We ran ωB97X-D3(BJ) on gaseous CHF2OCH3⁺ (doublet, cation of: difluoromethyl methyl ether) and found that its net Hirshfeld charge on the CH3 fragment is 0.50 e, its Hirshfeld charge q(O) is 0.10 e, its net Hirshfeld charge on the CH fragment is 0.41 e, its per-atom F Hirshfeld charge is 0.00 e, its CH3 group Hirshfeld spin population is 0.32 and its spin population (Hirshfeld) of the oxygen atom is 0.64.

When gaseous EtNH2⁺ (doublet, cation of: ethylamine) is calculated with ωB97X-D3(BJ), the net Hirshfeld charge on the CH3 fragment is 0.15 e, the net Hirshfeld charge on the CH2 fragment is 0.28 e, the net Hirshfeld charge on the NH2 fragment is 0.56 e, the CH3 group Hirshfeld spin population is 0.01, the CH2 group Hirshfeld spin population is 0.23 and the NH2 group Hirshfeld spin population is 0.76.

When gaseous EtCpH⁺ (doublet, cation of: 1-ethylcyclopentadiene) is calculated with ωB97X-D3(BJ), the net Hirshfeld charge on the CH3 fragment is 0.09 e, the minimum Hirshfeld charge on a single CH2 group is 0.13 e, the maximum Hirshfeld partial charge among the CH2 groups is 0.17 e, the Hirshfeld partial charge on the carbon bearing no hydrogen is 0.13 e, the minimum Hirshfeld charge on a single CH group is 0.14 e and the maximum Hirshfeld partial charge among the CH groups is 0.21 e.